First-principles data

Nb2NSe2 (R-3m)
functional: r2SCAN+rVV10
density: 7.03 g/cm^3
decomposition energy ΔEd (compound minus competing phases): 97 meV atom⁻¹
cohesive energy (E_coh): 5.82 eV per atom
density of states at the Fermi energy: 0.58 per eV per atom

Cu3In2 (P-3m1)
functional: DFT-r2SCAN
density: 8.40 g/cm^3
decomposition energy ΔEd (compound minus competing phases): 45 meV atom⁻¹
cohesive energy (E_coh): 3.30 eV per atom
density of states at the Fermi energy: 0.23 per eV per atom

Ag2CdSnS4 (Pm)
functional: r2SCAN+rVV10
density: 4.90 g/cm^3
decomposition energy ΔEd (compound minus competing phases): 74 meV atom⁻¹
cohesive energy (E_coh): 3.30 eV per atom
density of states at the Fermi energy: 0.01 per eV per atom
expt.: Ag2CdSnS4 (orthorhombic): density = 4.9521 g/cm³ (X-ray density)

TaNb3Co2Si4 (Pmm2)
functional: DFT-r2SCAN
density: 8.20 g/cm^3
decomposition energy ΔEd (compound minus competing phases): 8 meV atom⁻¹
cohesive energy (E_coh): 6.21 eV per atom
density of states at the Fermi energy: 0.58 per eV per atom

Ni2Th13O24 (P4/mmm)
functional: DFT-r2SCAN
density: 9.93 g/cm^3
decomposition energy ΔEd (compound minus competing phases): 40 meV atom⁻¹
cohesive energy (E_coh): 7.83 eV per atom
density of states at the Fermi energy: 0.04 per eV per atom

InRhO3 (Pnma)
functional: DFT-r2SCAN
density: 8.00 g/cm^3
decomposition energy ΔEd (compound minus competing phases): 47 meV atom⁻¹
cohesive energy (E_coh): 4.60 eV per atom

K3Na3Bi7Te14 (R-3)
functional: r2SCAN+rVV10
density: 6.02 g/cm^3
decomposition energy ΔEd (compound minus competing phases): 31 meV atom⁻¹
cohesive energy (E_coh): 2.79 eV per atom
density of states at the Fermi energy: 0.50 per eV per atom

Zr8Ge8Sb2AsTe5 (P4mm)
functional: DFT-r2SCAN
density: 7.36 g/cm^3
decomposition energy ΔEd (compound minus competing phases): 28 meV atom⁻¹
cohesive energy (E_coh): 4.80 eV per atom
density of states at the Fermi energy: 0.21 per eV per atom

CoGa5(BO3)6 (P321)
functional: DFT-r2SCAN
density: 4.99 g/cm^3
decomposition energy ΔEd (compound minus competing phases): 10 meV atom⁻¹
cohesive energy (E_coh): 5.84 eV per atom

Pd13Ge2 (P-1)
functional: DFT-r2SCAN
density: 11.33 g/cm^3
decomposition energy ΔEd (compound minus competing phases): 32 meV atom⁻¹
cohesive energy (E_coh): 4.29 eV per atom
density of states at the Fermi energy: 0.65 per eV per atom

RaHfSe3 (Pnma)
functional: DFT-r2SCAN
density: 7.13 g/cm^3
decomposition energy ΔEd (compound minus competing phases): -20 meV atom⁻¹
cohesive energy (E_coh): 4.97 eV per atom

Cs2P2S6 (Immm)
functional: DFT-r2SCAN
density: 2.74 g/cm^3
cohesive energy (E_coh): 3.42 eV per atom

Nd2YTaN4 (C2/c)
functional: DFT-r2SCAN
density: 8.94 g/cm^3
density of states at the Fermi energy: 0.235 per eV per atom

Sr2NiO4 (Pbam)
functional: DFT-r2SCAN
density: 5.33 g/cm^3
decomposition energy ΔEd (compound minus competing phases): 221 meV atom⁻¹
cohesive energy (E_coh): 4.82 eV per atom

ZrTa2C2 (R-3m)
functional: DFT-r2SCAN
density: 11.73 g/cm^3
decomposition energy ΔEd (compound minus competing phases): -9 meV atom⁻¹
cohesive energy (E_coh): 8.20 eV per atom
density of states at the Fermi energy: 0.19 per eV per atom

CaC2 (P-3m1)
functional: r2SCAN+rVV10
density: 1.87 g/cm^3
decomposition energy ΔEd (compound minus competing phases): 195 meV atom⁻¹
cohesive energy (E_coh): 5.93 eV per atom
density of states at the Fermi energy: 0.43 per eV per atom
expt.: CaC2 (I4/mmm): density = 2.22 g/cm³ (specific gravity)

ScTiC (Pmmn)
functional: DFT-r2SCAN
density: 3.81 g/cm^3
cohesive energy (E_coh): 6.11 eV per atom
density of states at the Fermi energy: 0.706 per eV per atom

LaYSn6 (Fm-3m)
functional: DFT-r2SCAN
density: 7.28 g/cm^3
decomposition energy ΔEd (compound minus competing phases): 46 meV atom⁻¹
cohesive energy (E_coh): 3.93 eV per atom
density of states at the Fermi energy: 0.68 per eV per atom

Y2NiGa (Amm2)
functional: DFT-PBEsol
density: 5.99 g/cm^3
decomposition energy ΔEd (compound minus competing phases): 50 meV atom⁻¹
density of states at the Fermi energy: 0.87 per eV per atom

Li4Zn2GaSbS8 (P1)
functional: r2SCAN+rVV10
density: 3.06 g/cm^3
decomposition energy ΔEd (compound minus competing phases): 34 meV atom⁻¹
cohesive energy (E_coh): 3.51 eV per atom

Sr2Sc7Hf2In3C3O2 (P4mm)
functional: DFT-r2SCAN
density: 5.64 g/cm^3
decomposition energy ΔEd (compound minus competing phases): 84 meV atom⁻¹
cohesive energy (E_coh): 5.44 eV per atom
density of states at the Fermi energy: 0.14 per eV per atom

Ba3Al12S20 (Pm)
functional: DFT-r2SCAN
density: 2.81 g/cm^3
decomposition energy ΔEd (compound minus competing phases): 31 meV atom⁻¹
cohesive energy (E_coh): 4.58 eV per atom

H-type La2Si2O7 (P-1)
functional: DFT-r2SCAN
density: 5.09 g/cm^3
decomposition energy ΔEd (compound minus competing phases): -45 meV atom⁻¹
cohesive energy (E_coh): 6.86 eV per atom
expt.: La2Si2O7 (monoclinic, P21/c): density = 4.85 g/cm³

D023-ZrGa3 (I4/mmm)
functional: DFT-r2SCAN
density: 7.32 g/cm^3
decomposition energy ΔEd (compound minus competing phases): -40 meV atom⁻¹
cohesive energy (E_coh): 4.07 eV per atom
density of states at the Fermi energy: 0.21 per eV per atom